Q: What does LDA on r²SCAN+rVV10 geometries give for a free-standing (101) film of 6 cation layers cut from anatase (I41/amd) TiO2 (2×1 cell, bare, doped with 1 Ta for Ti and 1 N for O per 39 Å² cell, dopants in the second cation layer) (remark: not checked against measurements)?
A: The solution energy (taking up monoclinic TaON and giving off rutile TiO2) is 0.498 eV per Ta and the change on doping in the vacuum-level step (face near the dopants minus far face) is 0.25 eV.

Q: What does r²SCAN on r²SCAN+rVV10 geometries give for a freestanding (100)-oriented HfO2 thin film 6 cation layers thick, cut from the ferroelectric orthorhombic Pca2_1 phase (spontaneous polarization along c, 1×2 cell, bare surfaces, co-doped with 1 Ta (on Hf) and 1 N (on O) per 51 Å², dopants in the outermost cation plane) (remark: not checked against measurements)?
A: The solution energy (taking up monoclinic TaON and giving off monoclinic HfO2) is -0.209 eV per Ta and the change on doping in the vacuum-level step (face near the dopants minus far face) is -0.26 eV.